compound, space group, functional, calculated energy gap [eV]
SrIn2SnO6, R-3, r²SCAN, 2.93
Zr3Ru5Si2, "P4/mbm, No. 127", r²SCAN, 0.00
La2Al3, "Fdd2, No. 43", r²SCAN, 0.00
SrPd3Rh4O12, Im-3, HSE, 0.00
PtAgZn2, Pmmm, r²SCAN, 0.00
C19H20Ru, "P-1, No. 2", HSE, 3.21
AuSnTe, Pmn21, HSE, 0.00
K2NaVCl6, "Fm-3m, No. 225", HSE, 2.97
Cs2MgH4, "Pnma, No. 62", HSE, 4.86
La5PtAg2, Pbam, r²SCAN, 0.00
CuMg7O8, "P4/mmm, No. 123", HSE, 0.81
Rb2LiAlH6, "P-3m1, No. 164", HSE, 3.55